DFT results

compound; symmetry; method; result
CaZnSbF; P4/nmm; HSE06 hybrid DFT; computed bandgap 0.9 eV
intermetallic SrPd2Pb2; I4/mmm; r2SCAN meta-GGA; net magnetization 0.0 Bohr magnetons per atom
K2As; R-3m; r2SCAN+rVV10; formation enthalpy -0.5 eV atom⁻¹
iron oxide (Fe4O5); Cmcm; PBE+U; formation enthalpy -1.5 eV atom⁻¹